Calculated properties

crystal; symmetry; system; theory; remark; result
Ru; P63/mmc, no. 194; cleavage fracture on a (0001) plane decorated with Pb_Ru substitutional defects, 3.95 Pb atoms/nm² (1 per 4 primitive surface cells), charge-neutral supercell, cleaved between atomic layers 2.13 Å apart; r2SCAN meta-GGA; r2SCAN probably overstates the clean faces' magnetism; largest atomic magnetic moment (rigidly separated, far apart) 0.72 μB
TiAl; P4/mmm; free-standing 1.71 nm diameter [110] nanowire, indices of the four-atom cell, 40 atoms per repeat, as Al20Ti20; PBEsol on rescaled r2SCAN geometries; -; "largest atomic magnetic moment 0.68 μB; lowest atomic magnetic moment (negative if opposed to the largest) -0.04 μB; net sum of the atomic magnetic moments (per 40-atom cell) 3.46 μB"
Nb3Al; Pm-3n, no. 223; isolated 0.98 nm thick (100) slab, 7-layer slab, Al/Nb-terminated on both sides; PBEsol on rescaled r2SCAN geometries; functionals differ widely on its moments; largest atomic magnetic moment 0.00 μB
Ti; P63/mmc, no. 194; free-standing [2-1-10] nanowire (d = 0.47 nm), 3 atoms per period; RPBE on rescaled r2SCAN geometries; -; "largest atomic magnetic moment 0.60 μB; lowest atomic magnetic moment (negative if opposed to the largest) 0.56 μB; net sum of the atomic magnetic moments (per 3-atom cell) 1.76 μB"
Ni; Fm-3m, no. 225; isolated 1.4 nm thick (111) slab, 7-atomic-layer-thick film; RPBE on rescaled PBEsol geometries; -; "largest atomic magnetic moment 0.70 μB; lowest atomic magnetic moment (negative if opposed to the largest) 0.65 μB; net sum of the atomic magnetic moments (per 7-atom cell) 4.77 μB"
Co; P63/mmc, no. 194; decohesion at a (0001) layer of interstitial boron atoms, 4.78 B atoms/nm² (1 per 4 primitive surface cells), charge-neutral supercell, cleaved between atomic layers 1.98 Å apart; DFT (PBEsol); -; "largest atomic magnetic moment (at a rigid opening of 0.25 Å) 1.75 μB; largest atomic magnetic moment (at a rigid opening of 0.45 Å) 1.77 μB; largest atomic magnetic moment (at a rigid opening of 0.58 Å) 1.78 μB; largest atomic magnetic moment (at a rigid opening of 0.65 Å) 1.79 μB; largest atomic magnetic moment (at a rigid opening of 0.9 Å) 1.81 μB; largest atomic magnetic moment (at a rigid opening of 1.4 Å) 1.84 μB"
ScAl; Pm-3m, no. 221; free-standing [110] nanowire (d = 0.45 nm), 4 atoms per unit cell, composition Al2Sc2; RPBE on rescaled r2SCAN geometries; functionals differ widely on its moments; largest atomic magnetic moment 0.00 μB
W2N; I41/amd, no. 141; free-standing [001] nanowire (d = 0.48 nm), 12 atoms per unit cell, composition W8N4; RPBE on rescaled r2SCAN geometries; functionals differ widely on its moments; "largest atomic magnetic moment 0.21 μB; lowest atomic magnetic moment (negative if opposed to the largest) -0.21 μB; net sum of the atomic magnetic moments (per 12-atom cell) 0.00 μB"
Ru2Al3; I4/mmm; free-standing 0.75 nm diameter [100] nanowire, 10 atoms per repeat, as Al6Ru4; r2SCAN meta-GGA; "magnetic here, unlike the bulk, perhaps spuriously; functionals differ widely on its moments; another spin state competes"; "largest atomic magnetic moment 0.73 μB; lowest atomic magnetic moment (negative if opposed to the largest) -0.08 μB; net sum of the atomic magnetic moments (per 10-atom cell) 1.16 μB"